Calculated properties

| Formula | System | Theory | Integrated spin magnetization in the atom's Voronoi volume [electrons] |
|---|---|---|---|
| diamond cubic Si | Se_Si defect, charge +1, spin 1/2, about Td symmetry, nucleus: Si with 4 Si at 2.34 to 2.36 Å, 2.34 Å from the atom with the most spin, mean of 12 alike | DD-PBE0 on HSE06 geometries | 0.008 |